Calculated properties

iridium oxide (IrO$_{2}$) [P4$_{2}$/mnm], diffusion of interstitial helium by r2SCAN (remark: not checked against measurements) → diffusion barrier along [001] without ZPE correction 0.07 eV, ZPE-corrected diffusion barrier along [001] 0.06 eV